DFT results

Crystal & Symmetry & System & Theory & Volume [Å³/atom] \\
\hline
FrOsF₆ & R3̄m & -2% biaxial strain in the (10-10) plane & r²SCAN & 19.1 \\
CaNiSn & P4/nmm & - & PET-OMat-S (machine-learned potential) & 22.7 \\
CdFCl & R3̄m & - & HSE06+D3(BJ) & 18.6 \\
CsRbLi₄F₆ & Cmmm & - & PET-MAD-S 1.6 (machine-learned potential) & 12.8 \\